DFT results

Crystal	Symmetry	Case	Method	Remark	Result
CaCrP2O7	No. 2	neutral Ca antisite on the Cr site (Ca_Cr), 44-atom cell	DFT (r2SCAN)	not the ground state	cell spin magnetic moment 12 μ_B; max. atomic spin moment ms 3.303 μ_B
TiMoSe2Te2	No. 156	substitutional As on the Se site (As_Se) (next to 3 Ti), 1 in 8	r²SCAN+rVV10	-	substitution energy 1.69 eV
InGa5Se2S4	No. 8	substitutional Te on the Se site (Te_Se) (site 2 of 2), 1 in 6	r²SCAN+D3(BJ)	-	lattice constant a 16.14 Å; length of lattice vector b 3.706 Å; lattice parameter c 11.63 Å; average nearest-neighbor distance at the 3-coordinate dopant site 2.607 Å; volume change per atom 1.697 %
ordered AgAlS0.5Se1.5	No. 5	substitutional P on the S site (P_S), 1 in 4	DFT (PBEsol)	-	cell spin magnetic moment 1 μ_B; max. atomic spin moment ms 0.163 μ_B
La4Pd2Sn5	C2/m	-	PET-OMAD-S (machine-learned potential)	-	ΔHf -0.93 eV per atom
Ca2PtAu	No. 225	substitutional Y on the Ca site (Y_Ca), 1 in 16	MS0	doubtful: it includes the strain energy of another functional's geometry	substitution energy -0.73 eV
Ta2Si	I4/mcm	Mg substituting for Si, 12.5% Mg	DFT (PBEsol)	-	N(E) within ~0.4 eV of EF 0.614 states/eV per atom
MgO2	Pa-3	Ag substituting for Mg, 1 in 16	DFT-LDA	-	cell spin magnetic moment 1 μ_B; max. atomic spin moment ms 0.352 μ_B
ordered GaAs0.375Sb0.625	No. 38	neutral Ga antisite on the As site (Ga_As) (site 2 of 2), 32-atom cell, from the pure elements	hybrid DFT (HSE06)	doubtful: it includes the strain energy of another functional's geometry	E_f 2.15 eV
zinc tantalate	No. 136	substitutional Na on the Ta site (Na_Ta), 1 in 8	BEEF-vdW	doubtful: the moment doesn't fit the electron count, so bands are partly filled on this k-mesh	cell spin magnetic moment 1.703 μ_B; max. atomic spin moment ms 0.429 μ_B
SnGe5	No. 11	(010) facet, 6.2 Å film, hydrogen-capped	vdW-DF2	-	electron affinity (EA) 4.06 eV
AuO	No. 15	(001) facet, 10.2 Å film	r²SCAN+rVV10	-	E_vac − EF 5.96 eV